DFT results

## monoclinic CsRbThBaS4 (P2/m)
r2SCAN+SOC results
electron effective mass: 0.66 m0

## tetragonal LiCd2GaTe4 (I-42m)
DFT-r2SCAN results
electron effective mass: 0.16 m0

## trigonal MgCd2S3 (P3m1), (0001)-plane biaxial strain: +3.6%
WC results
electron effective mass: 0.15 m0

## Zn7S6Se (R3m)
DFT-r2SCAN results
electron effective mass: 0.18 m0

## AlGa3S2Se4 (Cm)
r2SCAN+D4 results
remark: doubtful
electron effective mass: 0.27 m0

## tetragonal CsRbSr2P2 (P4mm)
DFT-r2SCAN results
electron effective mass: 0.29 m0

## BaSrTe2 (R3m)
TASK results
electron effective mass: 0.49 m0

## orthorhombic LaGaOSe2 (Aem2)
DFT-HSE06 results
electron effective mass: 1.20 m0

## CsSbTe2 (R-3m)
DFT-r2SCAN results
electron effective mass: 0.16 m0

## monoclinic Li2AgPSeS3 (Cm)
DFT-PBEsol results
remark: doubtful
electron effective mass: 0.52 m0

## orthorhombic Cs3KH3Br (Pmmm)
DFT-r2SCAN results
electron effective mass: 0.66 m0

## orthorhombic YGaO3 (Pcca)
r2SCAN+D3(BJ)-ATM results
electron effective mass: 0.39 m0

## ScTlGeCl6 (P312)
DFT (LDA) results
remark: doubtful
electron effective mass: 2.67 m0

## orthorhombic LiTlBr2 (Cmcm)
DFT-HSE06 results
electron effective mass: 0.51 m0

## trigonal La4Sc2O9 (P-3m1)
DFT-r2SCAN results
electron effective mass: 1.90 m0

## monoclinic CsRbAlGaS4 (C2)
r2SCAN+SOC results
electron effective mass: 0.37 m0

## hexagonal Ca2SrI6 (P-62m)
vdW-DF2 results
electron effective mass: 0.34 m0

## CdHg2BeS4 (Cm)
DFT-PBEsol results
electron effective mass: 0.11 m0

## tetragonal TiSi3C4 (P-4m2)
TASK results
electron effective mass: 0.34 m0

## tetragonal AuCu2VSe4 (P-42m)
BLYP results
electron effective mass: 1.70 m0

## orthorhombic MgSiAsP (I2_12_12_1)
DFT-r2SCAN results
electron effective mass: 0.35 m0

## trigonal SrTa2S6 (P-31m)
DFT-PBEsol results
remark: doubtful
electron effective mass: 0.92 m0

## cubic AlAsO4 (aluminium arsenate) (F-43m)
DFT-PBEsol results
electron effective mass: 0.51 m0

## rhombohedral Lu2PdZnO6 (R-3)
BEEF-vdW results
electron effective mass: 2.36 m0